Q: What does a mean-field microkinetic model on optB88-vdW//rev-vdW-DF2 (worse than guessing on published processes) give for thermal ALD of CoSi on Co/Si-terminated CoSi(100) from Co(iPr-dad)2, then SiH3N(CH3)2 (doses: 10 Pa for 2 s then 100 Pa for 10 s, with 5 s purges, iPr-dad: 1,4-diisopropyl-1,4-diazabutadiene) (remark: this model missed its lab check; growth from the precursor alone may be false; the model has no sink for the precursor's carbon, so any that stays limits growth; no growth of CoSi, with solid C favoured; that may be false, as this functional puts deposition too far uphill)?
A: The net Co growth per cycle (400 °C) is 0.019 atoms/nm² and the net Si growth per cycle (400 °C) is 0.038 atoms/nm².